Simulation summary

Q: What does PBEsol on HSE06 geometries give for a Ga dopant on a Si site in quartz (silicon dioxide) in P3221, #154 (charge 0, spin 1/2, about C1 symmetry, nucleus: O with 2 Si at 1.59 to 1.63 Å, 2.54 Å from the atom with the most spin) (remark: HSE06, which gave the structure, may spread the hole too far)?
A: The ¹⁷O isotropic hyperfine coupling constant is -1.40 MHz, the b(¹⁷O) in A∥ = a + 2b is -15.4 MHz, the eQV_zz/h at the ¹⁷O nucleus is -4.77 MHz and the ∫(ρ↑ − ρ↓) dV over the atom's Voronoi cell is 0.093 electrons.

Q: What does r2SCAN on HSE06 geometries give for the complex formed by a Zn-on-Ga antisite defect and a Ga-on-Zn antisite defect in indium gallium zinc oxide (InGaZnO4) in P2/m, #10 (Ga and Zn ordered in rows, charge +1, spin 1/2, about C1 symmetry, nucleus: O with 3 Zn at 1.96 to 2.01 Å and 1 Ga at 2.01 Å, 2.59 Å from the atom with the most spin) (remark: in a test radical the isotropic part was over 25% off the all-electron value)?
A: The ¹⁷O isotropic hyperfine coupling constant is -18.4 MHz and the b(¹⁷O) in A∥ = a + 2b is -20.6 MHz.

Q: What does HSE06 give for a Si dopant on an Al site in alpha-aluminium oxide (charge 0, spin 1/2, about C3 symmetry, nucleus: O with 4 Al at 1.86 to 1.98 Å, 4.15 Å from the atom with the most spin, mean of 3 alike) (remark: this charge is never the stable one)?
A: The ¹⁷O isotropic hyperfine coupling constant is -6.75 MHz, the b(¹⁷O) in A∥ = a + 2b is -0.48 MHz, the eQV_zz/h at the ¹⁷O nucleus is 2.35 MHz, the quadrupole asymmetry parameter is 0.40, the ∫(ρ↑ − ρ↓) dV over the atom's Voronoi cell is 0.003 electrons and the s-projected spin magnetization within the atom's PAW sphere is 0.001 electrons.

Q: What does HSE06 give for the complex formed by the H interstitial and a P dopant on a Si site in sinoite (disilicon dinitride oxide) (charge +1, spin 1/2, about C1 symmetry, nucleus: O with 1 P at 1.55 Å and 1 Si at 1.68 Å, 2.4 Å from the atom with the most spin) (remark: this charge is never the stable one)?
A: The ¹⁷O isotropic hyperfine coupling constant is -15.8 MHz, the b(¹⁷O) in A∥ = a + 2b is -3.96 MHz, the eQV_zz/h at the ¹⁷O nucleus is -7.71 MHz, the quadrupole asymmetry parameter is 0.11, the ∫(ρ↑ − ρ↓) dV over the atom's Voronoi cell is 0.022 electrons and the s-projected spin magnetization within the atom's PAW sphere is 0.002 electrons.